Simulation summary

Task: estimate the SG4 result for a (10-10) slab of Nb2V3Al [P63/mmc, #194] (slab thickness = 12.7 Å).
Answer: calculated electronic band gap 0.00 eV

Q: What does PBEsol give for a (100) slab of In3GaAs2Sb2 [C2/m, #12] (slab thickness = 13.4 Å)?
A: The calculated electronic band gap is 0.00 eV.